Calculated properties

Task: estimate the PBEsol+D3 result for silica (SiO₂) in C2/c, monoclinic (remark: doubtful: it relaxed to a cell whose proportions differ from the given one's by over 8%).
Answer: m_e* 0.71 m₀
When SiO2 (amorphous) is measured, the electron mass is 0.5 m_e (film, tunnelling effective mass, thermally grown thin oxide, Fowler-Nordheim tunnelling).

Task: estimate the RPBE result for InGaAl2O6 in Cm.
Answer: m_e* 0.30 m₀

Q: What does optB88-vdW give for CaO2 in I4/mmm?
A: The m_e* is 1.47 m₀.

Q: What does PBE give for BiScO₂Se in I4mm, tetragonal?
A: The m_e* is 0.33 m₀.